Compound	Symmetry	Case	Theory	Remark	Result
Mn2P	P63/mmc	-	hybrid DFT (HSE06)	-	density of states within about 0.2 eV of the Fermi energy 0.400 states/eV per atom; GH 130.8 GPa; Hill-averaged Young's modulus 333.7 GPa; elastic constant C11 388.2 GPa; elastic constant C12 164.1 GPa; elastic constant C13 158.9 GPa
PdCoO2 delafossite	-	applied [1-100]–[0001] shear of +3%	optB86b-vdW	-	density of states within about 0.2 eV of the Fermi energy 0.169 states/eV per atom; average Fermi velocity 5.081 10⁵ m/s
NbPd2Au	#166	-	DFT (PBEsol)	-	density of states within about 0.2 eV of the Fermi energy 0.729 states/eV per atom; average Fermi velocity 5.349 10⁵ m/s; GH 50.96 GPa; Hill-averaged Young's modulus 140.2 GPa; elastic constant C11 258.9 GPa; elastic constant C12 169.6 GPa
CrAl3	#139	+2% uniaxial deformation along [001], cell otherwise fixed	hybrid DFT (HSE06)	not the ground state	density of states within about 0.2 eV of the Fermi energy 0.236 states/eV per atom; spin polarisation of the electronic states near the Fermi level -24.35 %; maximum spin magnetic moment on a single atom 3.179 μ_B
MnCrF6	R-3	-	r2SCAN+rVV10	-	density of states within about 0.2 eV of the Fermi energy 0.680 states/eV per atom; spin polarisation of the electronic states near the Fermi level 100 %; maximum spin magnetic moment on a single atom 3.642 μ_B
MgNi2Al	#194	-	vdW-DF-cx	-	density of states within about 0.2 eV of the Fermi energy 0.572 states/eV per atom; relative energy vs. the P4/mmm polymorph 102.1 meV per atom
Ru7Ir	#123	-	DFT (r2SCAN)	-	density of states within about 0.2 eV of the Fermi energy 0.988 states/eV per atom; spin polarisation of the electronic states near the Fermi level -11.45 %; maximum spin magnetic moment on a single atom 0.992 μ_B
chromium phosphide	#109	cell parameters taken from VP	WC	-	density of states within about 0.2 eV of the Fermi energy 0.838 states/eV per atom; average Fermi velocity 2.211 10⁵ m/s; maximum spin magnetic moment on a single atom 0.607 μ_B